Crystal	Symmetry	Case	Theory	Result
Ta2O4S	C2/m, #12	pressure: 3 GPa	PBEsol	maximum first-shell bond length around oxygen 1.922 angstrom; ΔV/V0 -2.596 %
coesite (silica)	C2/c, #15	-4.5% (001) biaxial strain	PBEsol	maximum first-shell bond length around oxygen 1.623 angstrom; ε⊥ (normal to the (001) plane) 2.641 %